Simulation summary

layered hexagonal (held flat) AlN with Mg on 25% of the cation sites and Zr on 25% of the cation sites, with the dopants filling adjacent basal planes in turn, no external stress, supercell composition Al24Mg12Zr12N48 by DFT-r2SCAN (remark: not checked against measurements) => relative energy (wurtzite phase = 0) 31.8 meV per formula unit
4H-SiC, Be–Cl complex (Be(Si)–Cl(C)), 4H polytype, charge 0, spin 1/2, on the hexagonal site of C and the quasi-cubic site of Si, about C1 symmetry, nucleus: C with 4 Si at 1.88 to 1.90 Å, 4.4 Å from the atom with the most spin by DFT-HSE06 => smallest-magnitude principal component of the carbon-13 HFC tensor 23.4 MHz, ¹³C hyperfine tensor eigenvalue with the second-largest absolute value 23.5 MHz, largest-magnitude principal value of the ¹³C hyperfine tensor 28.1 MHz, part of the ¹³C hyperfine constant a_iso due to core-electron spin polarization -1.04 MHz
InAs (F-43m) with Hf on 3.12% of the In sites (5.6×10²⁰ cm⁻³), periodic array of neutral dopants, at the undoped r2SCAN+rVV10 lattice, no spin-orbit coupling by DFT-r2SCAN (remark: the same calculation in HSE06 missed its lab check; the sampled k-points may miss some valleys; dopant states pin the Fermi level, so the carrier count is an estimate) => Fermi level relative to the valence band maximum 1.449 eV, energy upshift ΔE of the fundamental absorption edge 1.409 eV, optical effective mass of electrons m*_opt 0.294 m₀, bare free-carrier plasmon energy 1.26 eV
thermal ALD of CuAl on Al/Cu-terminated η2-CuAl(001) (axes b < c < a) from Cu(acac)2, then AlH(CH3)2, doses: 10 Pa for 2 s then 100 Pa for 10 s, with 5 s purges, acac: acetylacetonate by a mean-field microkinetic model on RPBE//rev-vdW-DF2 (worse than guessing on published processes) (remark: this model missed its lab check; growth from the precursor alone may be false; the precursor already loosens a ligand as it lands; the model has no sink for the precursor's carbon, so any that stays limits growth; saturation is unsure, as dense layers rebuild the surface; the cycles deposit an excess of the co-reactant's metal, with solid Al2O3 favoured; the co-reactant alone keeps depositing its own metal) => net Al atom uptake per ALD cycle at 200 °C 54 atoms/nm², net Cu atom uptake per ALD cycle at 200 °C 0.00 atoms/nm², net Al atom uptake per ALD cycle at 300 °C 2700 atoms/nm², net Cu atom uptake per ALD cycle at 300 °C 0.018 atoms/nm²
a-GaZnO (Ga:Zn = 1:1), Ga atom (bonded to 4 O; 3.07 Å from the defect) at interstitial H (charge -1; as H on metal; nearest metals Zn at 1.6 Å, Zn at 1.8 Å, Ga at 3.1 Å, Ga at 3.1 Å and Zn at 3.3 Å) by DFT-r2SCAN (remark: such values missed their lab check; a learned potential made the glass; usually not the lowest form at this charge; the sign means little, as η is near 1) => ⁷¹Ga C_Q 15.7 MHz, electric field gradient asymmetry parameter 0.90
cubic Co [Fm-3m], (243) slab, non-reconstructed, misoriented from the (111) plane by r²SCAN+rVV10 on rescaled PBEsol geometries (remark: not checked against measurements) => surface formation energy 3.00 J/m²; vs measured: Co (Fm-3m): mean surface energy = 2.282 J/m² (high temperature, near melting point)
ZrO2:Lu (Pca2₁, 6.25% cation-site substitution, 1.56% of O sites vacant for charge balance), (111) film with εxx = εyy = 0% in the film plane, one Zr30Lu2O63 SQS supercell, homogeneous reversal, former spacer layers carrying the polarization afterwards and former polar layers acting as spacers by DFT-r2SCAN (remark: the same calculation in r2SCAN+rVV10 missed its lab check; real films switch at far lower fields) => intrinsic coercive field from max. dE/dP along the path, forward switching 8.0 MV/cm, intrinsic coercive field for backward switching, from the steepest slope of the energy path 6.9 MV/cm
uncovered (111) face of copper, C atom (in C2H6Al; bonded to 3 H and Al; one of 2 alike) of the adsorbed product of the step AlMe3 → AlMe2* + Me*, adsorbate coverage of 1.14 per nm² by PBEsol ΔSCF on r²SCAN+rVV10 geometries (remark: its lab check passed, but had no case like this; the product may have lower forms) => C 1s BE (vs. EF, one-point calibration to experiment) 283.12 eV
α-cristobalite SiO2(101) with a single-silanol density of 4.9 nm⁻², band of the symmetric C-H stretch of CH3 bonded to Si (3 modes per cell) at the reacting site before the step O-SiMe3* + SiCl4 → O-SiCl3* + SiMe3Cl (earlier: SiMe3(NMe2) binds at O-H and loses NMe2 as HNMe2), lateral cell size 1.6 nm² by HSE06-D3(BJ) => bond length averaged over the stretching bonds 1.094 Å
ordered Hf0.5Zr0.5O2 [Pc], F–Sc complex (F(O)–Sc(Hf)), polar orthorhombic phase, alternating Hf/Zr (001) layers, charge state -2, O site coordinated by 2 Zr (2.04–2.16 Å) and 1 Hf (2.13 Å) by DFT-r2SCAN (remark: such values missed their lab check, which had only other elements) => Zr 3d XPS binding energy shift from the pristine host (initial-state approximation, one atom 2.8 Å away from the defect center) -0.16 eV, Zr 3d XPS binding energy shift from the pristine host (initial-state approximation, one atom 3.0 Å away from the defect center) -0.93 eV, Zr 3d XPS binding energy shift from the pristine host (initial-state approximation, one atom 5.2 Å away from the defect center) -1.14 eV, Hf 4f XPS binding energy shift from the pristine host (initial-state approximation, one atom 5.3 Å away from the defect center) -0.53 eV, Hf 4f XPS binding energy shift from the pristine host (initial-state approximation, one atom 6.1 Å away from the defect center) -0.67 eV
amorphous oxide with a metal composition of In:Ga:Zn = 2:1:3, O atom (bonded to 2 In and 2 Zn at 1.95 to 2.20 Å), defect-free, melt-quenched sample 6 by HSE06 on r²SCAN geometries (remark: such values missed their lab check; a learned potential made the glass) => C_Q(¹⁷O) 1.46 MHz
fluorinated (111) facet of bixbyite In2O3 carrying 3.4 F per square nanometre, reaction In* + 3 F* + Htfac(g) → In vacancy + InF2(tfac)(g) + HF(g) (tfac = trifluoroacetylacetonate) at a top In atom (originally bonded to 3 O and 3 F), lateral cell area of 1.78 nm² by RPBE//r²SCAN+rVV10 (remark: r2SCAN+rVV10 missed its lab check on which materials etch) => energy of the overall reaction per atom removed 3.37 eV